Simulation summary

a single F-for-O substitution in an amorphous InGaZnO4 model obtained by cooling at 3 K ps⁻¹ (first coordination shell of the O site before defect formation: Zn 1.96 Å, Ga 2.02 Å, In 2.19 Å, In 2.26 Å) was studied in DFT (r2SCAN) (remark: a learned potential made the glass; not checked against measurements; one site in one model; in a larger cell the conduction band may take its electrons), where its charge-state transition level (-/+) under the CBM equals -0.72 eV.